{"formula": "MnPtAs", "sg": "P4/nmm", "xc": "r2SCAN meta-GGA", "volume [Å³/atom]": 17}
{"formula": "orthorhombic ThCuTlPo3", "sg": "Cmcm", "xc": "r2SCAN+rVV10", "volume [Å³/atom]": 33}
{"formula": "rhombohedral TlMn3AlO8", "sg": "R-3m", "xc": "r2SCAN meta-GGA", "remark": "the magnetic order is undecided", "net moment [μB/atom]": 0.0}
{"formula": "hexagonal manganese sulfide (MnS)", "sg": "P6_3/mmc", "xc": "HSE06 hybrid DFT", "calculated least direct gap [eV]": 3.15, "density [g/cm³]": 4.11, "experiment": "MnS (Fm-3m): density = 3.99 g/cm³ (298 K)"}